First-principles data

r2SCAN+rVV10 run on α-cristobalite SiO2(101) with a single-silanol density of 4.9 nm⁻², reaction O-H* + B(OMe)3 → O-B(OMe)2* + MeOH (first ligand exchange), simulation cell of area 1.63 nm² (remark: not checked against measurements) finished: energy of adsorption of the unreacted species (exothermic taken as negative) = -0.95 eV, reaction energy from separated reactants to separated products = -0.40 eV, ΔE_rxn from separated reactants to products still adsorbed on the surface = -0.80 eV, desorption energy of the gaseous byproduct = 0.40 eV
RPBE//r2SCAN+rVV10 run on clean Ge(111)-2×2 with adatoms, reaction InCl3(g) → InCl2* + Cl* (dissociative adsorption; InCl2 goes to the Ge rest atom and Cl to the Ge adatom) at an adatom and the nearest rest atom (bare Ge and bare Ge), 1.66 nm² cell (remark: not checked against measurements) finished: precursor-state adsorption energy before reaction (negative = bound) = -1.02 eV, energy of reaction, from isolated reactants to product = -0.92 eV
RPBE//r2SCAN+rVV10 run on clean Si(111)-2×2 with adatoms, reaction SbCl3(g) → SbCl2* + Cl* (dissociative adsorption; SbCl2 goes to the Si rest atom and Cl to the Si adatom) at an adatom and the nearest rest atom (bare Si and bare Si), 1.54 nm² cell (remark: not checked against measurements) finished: precursor-state adsorption energy before reaction (negative = bound) = -0.06 eV, reaction energy for the lowest-energy site found, from separated reactants to product = -1.68 eV